Computed values

Mg2Be17 (R-3m), (10-11) surface by r2SCAN => H₂ adsorption energy ΔE_ads in the molecular state from r2SCAN -0.27 eV